Simulation summary

We ran PBEsol on SrCaAlSi₂ in Pnma and found that its atomic volume is 22 Å^3/atom.

When Na₃LaTa₄O₁₂ in Im3̄ is calculated with PBEsol, the atomic volume is 12 Å^3/atom.

We ran r2SCAN on Mg₁₇HgSi₉ in R3 and found that its atomic volume is 21 Å^3/atom.

When Y₆Al₂BC in Fm3̄m is calculated with r2SCAN, the atomic volume is 24 Å^3/atom.